DFT results

Crystal  Space group  Case  Functional  Remark  Energy of substitution [eV]
Y3Ru2Au  P4/mmm, No. 123  Cd_Au, substituted fraction x = 1/4  optB86b-vdW  doubtful: it includes the strain energy of another functional's geometry  1.10
Rh4CuZnGa2  P4/mmm  Sn substituting for Ga (site 2 of 2), 1 in 8  r2SCAN  -  0.36
Sr3Cu9Al2  C2/m, No. 12  Fe_Cu (4-fold site), substituted fraction x = 1/18  PET-OMat-S (machine-learned potential)  -  0.87
stannite Cu2HgGeS4  -  Te_Ge, substituted fraction x = 1/4  mBEEF  doubtful: it includes the strain energy of another functional's geometry  2.45
L12 Pt3Al  -  Pb_Al, substituted fraction x = 1/8  optB88-vdW  -  2.95
MoCo3Si5  I-4m2, No. 119  Ni_Co (next to 8 Si), substituted fraction x = 1/12  HSE06  -  -0.54
SnGe11  P-4m2, No. 115  Al_Ge (site 1 of 6), substituted fraction x = 1/44  r2SCAN  -  0.10
rock-salt zirconium carbide  -  Sc_Zr, substituted fraction x = 1/16  PBEsol  -  0.99
MgCd2HgTe4  Amm2, No. 38  Zn_Cd, substituted fraction x = 1/8  PET-OMat-S (machine-learned potential)  -  0.03
LaAu3As2  P-1, No. 2  Zr_La, substituted fraction x = 1/4  HSE06  doubtful: it includes the strain energy of another functional's geometry  2.77
rh-indium(III) oxide  -  P_In, substituted fraction x = 1/16  HSE06  doubtful: it includes the strain energy of another functional's geometry  1.93
K2TlInO4  P2/m, No. 10  Ga_Tl, substituted fraction x = 1/6  vdW-DF3-opt1  -  -2.34
α′-gallium(III) sulfide  Cc, No. 9  Re_Ga (site 2 of 2), substituted fraction x = 1/12  r2SCAN+D3(BJ)-ATM  -  3.33
HfZrNi2Ge4  P4mm  Mn substituting for Ni, 1 in 8  HSE06  -  2.13
B2 PdAl  Pm-3m, No. 221  Sn_Pd, substituted fraction x = 1/16  AM05  doubtful: it includes the strain energy of another functional's geometry  2.93
Rb2BaSn2Se4  C2/m, No. 12  Sb_Se (6-fold site), substituted fraction x = 1/12  MS1  doubtful: it includes the strain energy of another functional's geometry  1.94
purple plague (AuAl2)  -  Ru_Au, substituted fraction x = 1/8  optB88-vdW  doubtful: it includes the strain energy of another functional's geometry  0.04
Cs2AgVS4  Fddd  W substituting for V, 1 in 4  r2SCAN  doubtful: it includes the strain energy of another functional's geometry  1.90
HfZr3Al2C2  P3m1, No. 156  N_C (next to 6 Zr), substituted fraction x = 1/8  BEEF-vdW  doubtful: it includes the strain energy of another functional's geometry  -1.72
TiNbCo4Ag2  P-4m2, No. 115  Ta_Nb, substituted fraction x = 1/4  r2SCAN  doubtful  -0.10
MgZr2In5  Pbam, No. 55  Pb_In (site 2 of 3), substituted fraction x = 1/20  PBEsol  -  0.75
ZrSnS3Se  Imm2, No. 44  Pb_Sn, substituted fraction x = 1/4  PBEsol  -  1.05
Ba3InSe4Br  Fmmm, No. 69  S_Br, substituted fraction x = 1/4  r2SCAN+D3(BJ)-ATM  -  2.51
BaSF  C2/m  La substituting for Ba, 1 in 8  PBEsol+D3  doubtful: it includes the strain energy of another functional's geometry  -0.16
MgHf2Zr  P4mm, No. 99  Ca_Mg, substituted fraction x = 1/9  PET-OMAD-S (machine-learned potential)  -  0.71
Pt2Al3  P-3m1  Pb substituting for Pt, 1 in 18  r2SCAN+SOC  doubtful: it includes the strain energy of another functional's geometry  4.74
TaW2MoP4  P3m1, No. 156  B_P (next to 3 Mo and 3 W), substituted fraction x = 1/16  MS-B86bl  doubtful: it includes the strain energy of another functional's geometry  0.56
K2CaCdSb2  P-4m2, No. 115  In_Cd, substituted fraction x = 1/4  PBEsol  -  0.50
TiMoC  R3m  S substituting for C (site 2 of 2), 1 in 8  LDA  doubtful: it includes the strain energy of another functional's geometry  0.29
Ga8Te4Se3S  P1, No. 1  I_Se (site 2 of 3), substituted fraction x = 1/6  r2SCAN+D3(BJ)  doubtful  1.33
AlB4P3As2  R3m, No. 160  Ge_P (site 1 of 3), substituted fraction x = 1/12  PBEsol  -  1.25
NaBTiO4  I-4, No. 82  zinc substitutional on boron, 1 out of 5  PBEsol  -  5.14